Calculated properties

Calculations on a (100)-oriented InN3Sc2 surface (space group #12) (14.2 Å film) with GGA-PBE yield a CBM depth below vacuum of 3.73 eV.